First-principles data

Ge-site Mn (MnGe) in zincblende Ge<sub>0.5</sub>Si<sub>0.5</sub> (under the most favourable growth conditions for the dopant, Δμ_Mn = -0.83 eV and Δμ_Ge = 0 eV relative to the elemental phases) was studied in r2SCAN with HSE06 band edges (remark: not checked against measurements), where its E<sub>f</sub>(q = +1, E<sub>F</sub> = E<sub>VBM</sub>) equals 2.58 eV, its E<sub>f</sub>(q = 0, E<sub>F</sub> = E<sub>VBM</sub>) equals 2.63 eV, its E<sub>f</sub>(q = -1, E<sub>F</sub> = E<sub>VBM</sub>) equals 3.20 eV, its E<sub>f</sub>(q = -2, E<sub>F</sub> = E<sub>VBM</sub>) equals 4.22 eV and its formation energy for E<sub>F</sub> in the middle of the band gap equals 2.63 eV.

Within r2SCAN with HSE06 band edges, Sb on Al's site in ScAl7N8 (Cm) (an ordered alloy, on the 2a site with 4 N neighbours at a mean 1.91 Å, in the growth that favours it most, with chemical potentials relative to the elements of 0 eV for Sb and -2.23 eV for Al) (remark: the host itself is unstable; the chemical potentials are unsure; an unsure finite-size correction; not checked against measurements) is found to have an E<sub>f</sub>(q = -4, E<sub>F</sub> = E<sub>VBM</sub>) of 24.11 eV.

Within r2SCAN+rVV10 with HSE06 band edges, Al-site Fe (FeAl) in cubic ordered In<sub>0.75</sub>Al<sub>0.25</sub>As (P-43m) (ordered alloy, under the most favorable growth conditions for the defect, Δμ_Fe = -0.02 eV and Δμ_Al = -0.97 eV relative to the elemental phases) (remark: the defect may not keep this charge in a larger cell; not checked against measurements) is found to have an E<sub>f</sub>(q = +2, E<sub>F</sub> = E<sub>VBM</sub>) of 1.71 eV.

Within r2SCAN with HSE06 band edges, Si in an interstitial position (Si<sub>i</sub>) in ceria (cerium(IV) oxide) (Fm-3m) (optimal growth conditions for doping, Si at -2.89 eV on a chemical-potential scale where the pure element is 0) (remark: a lower state may be missing; an unsure finite-size correction; not checked against measurements) is found to have an E<sub>f</sub>(q = +4, E<sub>F</sub> = E<sub>VBM</sub>) of -6.97 eV and a formation energy for E<sub>F</sub> in the middle of the band gap of 0.29 eV.

O-site As (AsO) in alpha-gallia (under the most favourable growth conditions for the dopant, Δμ_As = 0 eV and Δμ_O = -2.85 eV relative to the elemental phases) was studied in r2SCAN with HSE06 band edges (remark: an unsure finite-size correction; not checked against measurements), where its E<sub>f</sub>(q = +7, E<sub>F</sub> = E<sub>VBM</sub>) equals -7.70 eV, its E<sub>f</sub>(q = +5, E<sub>F</sub> = E<sub>VBM</sub>) equals -8.34 eV, its E<sub>f</sub>(q = +4, E<sub>F</sub> = E<sub>VBM</sub>) equals -5.98 eV, its E<sub>f</sub>(q = +3, E<sub>F</sub> = E<sub>VBM</sub>) equals -3.32 eV and its formation energy for E<sub>F</sub> in the middle of the band gap equals 3.26 eV.

Within r2SCAN with HSE06 band edges, Si-site Ta (TaSi) in β-carborundum (under the most favourable growth conditions for the dopant, Δμ_Ta = -1.35 eV and Δμ_Si = -0.59 eV relative to the elemental phases) (remark: not checked against measurements) is found to have an E<sub>f</sub>(q = +1, E<sub>F</sub> = E<sub>VBM</sub>) of 1.54 eV and a formation energy for E<sub>F</sub> in the middle of the band gap of 2.65 eV.

Al-site Gd (GdAl) in monoclinic ordered In<sub>0.125</sub>Al<sub>0.875</sub>N (Cm) (ordered alloy structure, 2a position with 4 bonds to N averaging 1.91 Å in the host, μ − μ(element) = -3.45 eV for Gd and -3.06 eV for Al) was studied in r2SCAN with HSE06 band edges (remark: not converged with the cell's size; the guest's 4f shell is frozen; not checked against measurements), where its E<sub>f</sub>(q = 0, E<sub>F</sub> = E<sub>VBM</sub>) equals 1.68 eV, its E<sub>f</sub>(q = -1, E<sub>F</sub> = E<sub>VBM</sub>) equals 6.99 eV and its formation energy for E<sub>F</sub> in the middle of the band gap equals 1.68 eV.

Within r2SCAN with HSE06 band edges, Pd on Y's site in cubic Y2O3 (Ia-3) (on the 8a site with 6 O neighbours at a mean 2.28 Å, in the growth that favours it most, with chemical potentials relative to the elements of -0.11 eV for Pd and -8.04 eV for Y) (remark: the defect may not keep this charge in a larger cell; not checked against measurements) is found to have an E<sub>f</sub>(q = +2, E<sub>F</sub> = E<sub>VBM</sub>) of -0.61 eV.

Within r2SCAN with HSE06 band edges, Zr-site Pb (PbZr) in triclinic ordered Hf<sub>0.5</sub>Zr<sub>0.5</sub>O<sub>2</sub> (P-1) (ordered alloy, under the most favorable growth conditions for the defect, Δμ_Pb = -1.39 eV and Δμ_Zr = -9.04 eV relative to the elemental phases) (remark: not checked against measurements) is found to have an E<sub>f</sub>(q = 0, E<sub>F</sub> = E<sub>VBM</sub>) of 1.14 eV, an E<sub>f</sub>(q = -1, E<sub>F</sub> = E<sub>VBM</sub>) of 4.29 eV, an E<sub>f</sub>(q = -2, E<sub>F</sub> = E<sub>VBM</sub>) of 7.25 eV and a formation energy for E<sub>F</sub> in the middle of the band gap of 1.14 eV.

As-site Zn (ZnAs) in monoclinic arsenic(III) selenide (P2<sub>1</sub>/c) (Wyckoff site 4e with 3 Se neighbors at an average distance of 2.42 Å, under the growth conditions most favorable to the defect, Δμ_Zn = -1.66 eV and Δμ_As = -0.34 eV relative to the elemental phases) was studied in r2SCAN+rVV10 with HSE06 band edges (remark: not checked against measurements), where its E<sub>f</sub>(q = +3, E<sub>F</sub> = E<sub>VBM</sub>) equals 0.66 eV, its E<sub>f</sub>(q = +1, E<sub>F</sub> = E<sub>VBM</sub>) equals 1.04 eV, its E<sub>f</sub>(q = -1, E<sub>F</sub> = E<sub>VBM</sub>) equals 1.94 eV and its formation energy for E<sub>F</sub> in the middle of the band gap equals 0.94 eV.

Within r2SCAN with HSE06 band edges, Zr-site In (InZr) in ferroelectric orthorhombic zirconium oxide (under the most favourable growth conditions for the dopant, Δμ_In = -2.98 eV and Δμ_Zr = -8.99 eV relative to the elemental phases) (remark: not checked against measurements) is found to have an E<sub>f</sub>(q = +1, E<sub>F</sub> = E<sub>VBM</sub>) of 1.32 eV, an E<sub>f</sub>(q = -1, E<sub>F</sub> = E<sub>VBM</sub>) of 2.83 eV and a formation energy for E<sub>F</sub> in the middle of the band gap of 0.08 eV.

H in an interstitial position (H<sub>i</sub>) in wurtzite indium(III) nitride (optimal growth conditions for doping, H at -0.71 eV on a chemical-potential scale where the pure element is 0) was studied in r2SCAN with HSE06 band edges + a hydrogenic model with r2SCAN's band mass (remark: an unsure finite-size correction; not checked against measurements), where its E<sub>f</sub>(q = 0, E<sub>F</sub> = E<sub>VBM</sub>) equals 0.51 eV.

Within r2SCAN with HSE06 band edges, B-site Y (YB) in c-boron nitride (μ_Y = 0 eV and μ_B = 0 eV, referenced to the elements) (remark: not converged with the cell's size; not checked against measurements) is found to have an E<sub>f</sub>(q = +2, E<sub>F</sub> = E<sub>VBM</sub>) of 9.29 eV, an E<sub>f</sub>(q = 0, E<sub>F</sub> = E<sub>VBM</sub>) of 9.84 eV and a formation energy for E<sub>F</sub> in the middle of the band gap of 9.84 eV.

Within r2SCAN+rVV10 with HSE06 band edges, Cl on Sb's site in zinc-blende InSb (F-43m) (in the growth that favours it most, with chemical potentials relative to the elements of -2.02 eV for Cl and -0.41 eV for Sb) (remark: an unsure finite-size correction; not checked against measurements) is found to have an E<sub>f</sub>(q = +2, E<sub>F</sub> = E<sub>VBM</sub>) of 0.71 eV and a formation energy for E<sub>F</sub> in the middle of the band gap of 1.07 eV.

Within DFT-HSE06, interstitial Mo in YAG (Y3Al5O12) (Ia-3d) (with the pure elements as reservoirs) (remark: a lower state may be missing; an unsure finite-size correction; a hybrid suits this metal reservoir poorly; not checked against measurements) is found to have an E<sub>f</sub>(q = +6, E<sub>F</sub> = E<sub>VBM</sub>) of -8.56 eV.

Within r2SCAN+rVV10 with HSE06 band edges + a polaron self-interaction correction, In-site Zr (ZrIn) in zincblende indium(III) phosphide (under the most favourable growth conditions for the dopant, Δμ_Zr = -2.97 eV and Δμ_In = -0.51 eV relative to the elemental phases) (remark: not checked against measurements) is found to have an E<sub>f</sub>(q = 0, E<sub>F</sub> = E<sub>VBM</sub>) of 2.44 eV.